breithauptite (NiSb) by revTPSS => net magnetic moment μ 0.00 μB/atom
hexagonal Li4GaGe in P6/mmm by r2SCAN => G-modulus 33 GPa, E-modulus 78 GPa
delta-AuSn in P63/mmc, (20-21) surface by r2SCAN => WF 4.38 eV
hexagonal Nb2MnFe3 in P6_3/mmc by r2SCAN => K_0 164 GPa